TM run on AlSe2Sn (No. 140) finished: volume per atom = 25.4 Å³ per atom